DFT results

1. tetragonal Ti3VRh4 (I4/mmm): GGA-PBEsol compression modulus 213 GPa
2. trigonal LaCuCdAs2 (P3m1): vdW-DF2 compression modulus 46 GPa
3. tetragonal Al4Ni3Ag (P-4m2): EAM (force field) compression modulus 108 GPa
4. tetragonal Pt5Li (P4/mmm): r²SCAN compression modulus 137 GPa
5. CaIr2Pb7 (I4/mmm): HSE compression modulus 66 GPa
6. hexagonal Xe (P6_3/mmc): PET-MAD-S 1.6+D3(BJ) (machine-learned potential) compression modulus 4 GPa [measured: bulk modulus 4.3 GPa (hcp, high-pressure phase)]
7. NbRh3B (Pm-3m): GGA-PBEsol compression modulus 259 GPa
8. tetragonal In4GeBi2Te (I-42m): PET-OMAD-S+D3(BJ) (machine-learned potential) compression modulus 41 GPa
9. hexagonal NaZnP (P-6m2): PET-MAD-S 1.6 (machine-learned potential) compression modulus 43 GPa
10. trigonal NaCrSe2 (P-3m1): r²SCAN compression modulus 53 GPa
11. AgAlTe2 (Amm2): GGA-PBEsol compression modulus 47 GPa
12. trigonal Ti2Ir3Ru3 (P-3m1): MACE-MPA-0 (machine-learned potential) compression modulus 265 GPa
13. monoclinic TaVSi3C5 (Cm): SevenNet-l3i5 (machine-learned potential) compression modulus 188 GPa
14. tetragonal Hf5Zn2Al (I4/mmm): r²SCAN compression modulus 113 GPa
15. rhombohedral Cu3S2Se (R3m): GGA-PBEsol compression modulus 90 GPa
16. trigonal YMn2O6 (P-31m): PET-OMat-S (machine-learned potential) compression modulus 144 GPa
17. trigonal LaNiO6I (P312): HISS compression modulus 142 GPa
18. trigonal Mg4Ta2O9 (P321): SevenNet-l3i5 (machine-learned potential) compression modulus 92 GPa
19. cubic ScOs2 (Fd-3m): HSE compression modulus 258 GPa
20. hexagonal Sc3SnP2 (P6_3/mmc): SevenNet-l3i5 (machine-learned potential) compression modulus 80 GPa
21. triclinic CuCoCl3Br (P1): PET-OMat-S (machine-learned potential) compression modulus 6 GPa
22. hexagonal GaAlTe2 (P-6m2): PET-OMAD-S+D3(BJ) (machine-learned potential) compression modulus 36 GPa
23. KScTe4 (P4/nbm): GGA-PBEsol compression modulus 32 GPa
24. tetragonal CuZrP2 (P4/nmm): GGA-PBEsol compression modulus 150 GPa